First-principles data

When an inhibitor layer of 1,2,4-triazole (bound by triazole → C2H2N3* + ½ H2) on clean Cu(111) (1.48 nm² cell) is calculated with optB88-vdW//r²SCAN+rVV10 (remark: r2SCAN+rVV10 missed its lab check on layers' densities and losses), the reaction energy per added molecule (from 4 to 4.7 per nm²) is -0.82 eV, the reaction energy per added molecule (from 4.7 to 5.4 per nm²) is -0.24 eV and the reaction energy per added molecule (from 5.4 to 6.1 per nm²) is 0.25 eV. When an inhibitor layer of trimethylamine (bound by NMe3 → NMe3*) on amorphous Al2O3 surface bearing 7.2 OH groups per nm² (1.11 nm² cell) is calculated with optB88-vdW//r²SCAN+rVV10 (remark: r2SCAN+rVV10 missed its lab check on layers' densities and losses; another form might fill its gaps; one patch of a glass that a learned potential made; the slab has a lower form; this layer may not form), the reaction energy per added molecule (from 0 to 0.9 per nm²) is -1.47 eV and the reaction energy per added molecule (from 0.9 to 1.8 per nm²) is 0.04 eV. When an ordered monolayer of the phosphonic acid C10H6F17O3P (R-PO(OH)2 → RPO3H* + ½ H2, R = 1H,1H,2H,2H-perfluorodecyl) on clean W(110) is calculated with optB88-vdW on rev-vdW-DF2 geometries (remark: not checked against measurements; a small difference, which magnifies errors), the reaction energy per added molecule (on going from 2.36 to 2.83 per nm², negative if favourable) is -3.3 eV and the reaction energy per added molecule (on going from 2.83 to 3.54 per nm², negative if favourable) is -4.9 eV.